trigonal Sr3Zn6As2PSb3 (P31m) by revPBE → density of states within about 0.4 eV of the Fermi energy 0.050 states/eV per atom, ΔH_mix relative to SrZn2AsSb (P3m1) and SrZn2PSb (P3m1) -0.382 meV atom⁻¹
WGeSi (I4mm), neutral Si vacancy, 27-atom cell by MS2 → density of states within about 0.4 eV of the Fermi energy 0.348 states/eV per atom
monoclinic Pd2Al3 (C2/m), under -1.5% of biaxial strain in the (11-20) plane by GGA-PBEsol → density of states within about 0.4 eV of the Fermi energy 0.248 states/eV per atom
CoPd (R-3m) by WC → density of states within about 0.4 eV of the Fermi energy 1.149 states/eV per atom, spin polarization around the Fermi energy -72.25 %, highest spin magnetic moment among all atomic sites 1.869 μ_B; vs lab value: CoPd (phase not stated): ordered moment 1.97 μB (for Co, neutron diffraction)
monoclinic HfWTi2O8 (Pm), Sc_Ti defect (site 1 of 2), 1 in 8 by LDA (remark: doubtful) → density of states within about 0.4 eV of the Fermi energy 0.158 states/eV per atom
fcc Cu, Pb_Cu defect, 1 in 27 by LDA → density of states within about 0.4 eV of the Fermi energy 0.297 states/eV per atom
orthorhombic Nb3CN2 (Amm2) by GGA-PBE (remark: doubtful: the average over energy may be far from the value at the Fermi level itself, and can even change the other way) → density of states within about 0.4 eV of the Fermi energy 0.262 states/eV per atom
cubic RuRhGa2 (Fm-3m), Ga_Ru× defect, 32-atom cell by GGA-PBEsol → density of states within about 0.4 eV of the Fermi energy 0.270 states/eV per atom